Within DD-RSH-CAM, Li2TiN2 in P-3m1 is found to have a theoretical smallest direct gap of 3.033 eV. Within r²SCAN+D3(BJ), Cd4SbAs3Br4 in Cm (remark: doubtful: it relaxed to a cell whose proportions differ from the given one's by over 8%) is found to have a formation energy of -0.60 eV per atom. NaMg2AlS4 in I-42m was studied in vdW-DF3-opt2 (remark: without LO-TO splitting), where its highest zone-center phonon equals 433 cm⁻¹. Within rVV10, ZrTiTe4 in P2/m (remark: without LO-TO splitting) is found to have a highest zone-center phonon of 230 cm⁻¹. orthorhombic Na$_{2}$PtSe$_{2}$ in No. 36 (+2.4% axial strain along [010] at fixed cross-section) was studied in HSE, where its theoretical smallest direct gap equals 2.438 eV, its energy relative to the unstrained cell equals 1.785 meV/atom and its uniaxial stress, positive in tension equals 1.013 GPa. calcium oxide ((110)-plane biaxial strain: -2%) was studied in r²SCAN, where its lowest optical phonon at the zone centre (negative if imaginary) equals 293.8 cm⁻¹. Within DFT-LDA, tetragonal RbMgBi in No. 129 (-2.25% (110) biaxial strain, out-of-plane dimension fixed) is found to have an energy relative to the unstrained cell of 6.547 meV/atom and a mean in-plane stress, positive in tension of -1.498 GPa. Within GGA-PBEsol, tetragonal TiZn$_{2}$Ge in No. 123 (at the lattice parameters of HfZn$_{2}$Ge) is found to have a resistivity times mean free path, ρλ (in the basal plane) of 13.14 10⁻¹⁶ Ω m² and a resistivity times mean free path, ρλ (along c) of 15.07 10⁻¹⁶ Ω m².